compound & symmetry & system & measured & functional & remark & result \\
\hline
HfSnO4 & P-4m2 & - & - & MACE-MPA-0 (machine-learned potential) & - & volume per atom 11.5 A^3/atom \\
cubic Cr$_2$CuO$_4$ & Fd$\bar{3}$m & - & Cr2CuO4 (spinel): saturation moment per atom = 0.071 μB & HSE06 hybrid DFT & - & magnetic moment per atom 0.71 μ_B/atom \\
rhombohedral TaVCSi & R3m & +2% strain applied along the [0001] axis & - & DFT-LDA & - & density of electronic states g(E) within roughly 0.2 eV on either side of the Fermi level 0.886 states/eV per atom; ⟨v$_F$⟩ 3.450 10⁵ m/s; E(ε) − E(0) 2.631 meV/atom; uniaxial stress (tension positive) 3.682 GPa \\
orthorhombic ordered In$_{0.5}$Ga$_{0.5}$S$_{0.5}$Te$_{0.5}$ & Fmmm & at 2 gigapascals & - & DFT-LDA & doubtful: the k-mesh, or the interpolation on it, may be too coarse & volume per atom 23.6 A^3/atom \\
hexagonal Al$_3$Ag & P$\bar{6}$m2 & - & - & r2SCAN meta-GGA & doubtful & density of electronic states g(E) within roughly 0.2 eV on either side of the Fermi level 0.418 states/eV per atom; ⟨v$_F$⟩ 8.275 10⁵ m/s \\
tetragonal ordered Mg$_{0.2}$Hg$_{0.8}$S & I$\bar{4}$m2 & - & - & DFT (PBEsol) & - & bulk modulus B$_0$ 59 GPa \\
Cd5S4Se & R3m & -1.6% biaxial strain in the (10-10) plane & - & SevenNet-l3i5 (machine-learned potential) & - & E(ε) − E(0) 2.970 meV/atom; mean in-plane stress (negative in compression) -1.098 GPa \\
trigonal Al$_3$AsSb$_2$ & P3m1 & ε$_{biax}$ = +3% in the (11$\bar{2}$0) plane & - & DFT (PBE) & - & strain component in the direction normal to (11$\bar{2}$0) -1.571 % \\
L12 Ni3Fe & Pm-3m & - & saturation moment per atom = 1.22 μB (single crystal, 300 K, atomically ordered, volume magnetization) & LAK & - & magnetic moment per atom 1.37 μ_B/atom \\
monoclinic ordered Ge$_{0.75}$Si$_{0.25}$O$_2$ & P2/m & -0.8% strain applied along the [001] axis & - & rigid-ion Morse (force field) & - & volume per atom 9.1 A^3/atom \\
monoclinic ordered In$_{0.875}$Ga$_{0.125}$Te$_{0.5}$Se$_{0.5}$ & Pm & uniaxial strain ∥ [100]: +2%, transverse dimensions constant & - & MACE-MPA-0+D3(BJ) (machine-learned potential) & - & E(ε) − E(0) 2.126 meV/atom; uniaxial stress (tension positive) 1.049 GPa \\
AlSb & - & +1.6% strain applied along the [110] axis & - & r²SCAN+rVV10 & - & E(ε) − E(0) 1.919 meV/atom; uniaxial stress (tension positive) 1.310 GPa \\
FePtNi6 & P4/mmm & +3% biaxial strain in the (001) plane & - & DFT (PBEsol) & doubtful & magnetic moment per atom 0.84 μ_B/atom \\
hexagonal WHfN$_2$ & P$\bar{6}$m2 & +1.2% strain applied along the [0001] axis & - & DFT (PBEsol) & - & volume per atom 10.9 A^3/atom \\
rhombohedral ordered GaTe$_{0.5}$S$_{0.5}$ & R$\bar{3}$m & - & - & DFT-LDA & - & volume per atom 20.7 A^3/atom \\
Hg2SeTe & P3m1 & - & - & DFT (PBE) & - & ΔH$_f$ -0.16 eV/atom \\
rhombohedral AlInMgO$_4$ & R3m & uniaxial strain ∥ [1$\bar{1}$00]: +2%, transverse dimensions constant & - & DFT (PBEsol) & without LO-TO splitting & ω$_{max}$(Γ) 691 1/cm \\
tetragonal VLiF$_4$ & I4$_1$/a & spin-unpolarized & - & DFT (PBEsol) & - & volume per atom 9.5 A^3/atom \\
GaAlBN3 & P3m1 & at 3 GPa & - & DFT (PBE) & - & electron band mass 0.38 mₑ \\
CaMg4Zr & P-6m2 & - & - & LAK & - & computed bandgap 0.00 eV \\
hexagonal Co$_3$Zr$_3$GeSi$_2$ & P$\bar{6}$2m & - & - & SevenNet-0 (machine-learned potential) & - & ΔH$_f$ -0.75 eV/atom \\
B11 ZrAg & P4/nmm & -0.5% biaxial strain in the (100) plane & - & DFT (PBEsol) & - & lowest q = 0 optical phonon frequency ν$_{opt}$ (minus sign if imaginary) 128.9 1/cm \\
ordered Sn$_{0.5}$Ge$_{0.5}$Se$_2$ & - & freestanding sheet, +1.2% in-plane biaxial strain & - & DFT-LDA & doubtful: the gap is so narrow that the bands may be inverted & hole effective mass m$_h$* harmonically averaged over directions 0.356 mₑ \\
monoclinic SnSi$_2$O$_6$ & C2 & - & - & HSE06@PBE & - & computed bandgap 5.23 eV \\